Computed values

Within LAK on r2SCAN geometries, a Ga atom (bonded to 4 O; 3.91 Å from the defect) at interstitial H (charge -1; as H on metal; nearest metals In at 1.9 Å, In at 2.0 Å, Ga at 2.8 Å, Ga at 3.0 Å and In at 3.3 Å) in amorphous multicomponent oxide with In, Ga and Zn cations in a mole ratio of 2:2:1 (remark: such values missed their lab check; a learned potential made the glass; usually not the lowest form at this charge) is found to have a quadrupole coupling C_Q of ⁷¹Ga of 30.4 MHz.
A Ga atom (bonded to 5 O at 1.84 to 2.02 Å) in Ga₂O₃ (amorphous) (melt-quench model no. 1, without defects) was studied in DFT-r2SCAN (remark: such values missed their lab check; a learned potential made the glass), where its quadrupole coupling C_Q of ⁷¹Ga equals -20.3 MHz and its field-gradient asymmetry η equals 0.61.
A Ga atom (bonded to 4 O; 2.87 Å from the defect) at an O vacancy (charge +2; the missing O was bonded to 1 In, 1 Ga and 2 Zn; nearest metals Zn at 2.1 Å, Zn at 2.2 Å, Ga at 2.2 Å, In at 2.3 Å and Ga at 2.9 Å) in amorphous InGaZnO4 (cooled at 3 K/ps) was studied in LAK on r2SCAN geometries (remark: such values missed their lab check; a learned potential made the glass), where its quadrupole coupling C_Q of ⁷¹Ga equals 16.0 MHz.
A Ga atom (bonded to 5 O; to 4 O without the defect; 3.27 Å from the defect) at an O vacancy (charge +2; the missing O was bonded to 3 Ga; nearest metals Ga at 1.8 Å, Ga at 2.1 Å, Ga at 2.3 Å, In at 2.8 Å and Ga at 3.3 Å) in amorphous multicomponent oxide with In, Ga and Zn cations in a mole ratio of 1:4:1 was studied in DFT-r2SCAN (remark: such values missed their lab check; a learned potential made the glass; includes a lasting rearrangement of the glass), where its quadrupole coupling C_Q of ⁷¹Ga equals -13.2 MHz and its field-gradient asymmetry η equals 0.58.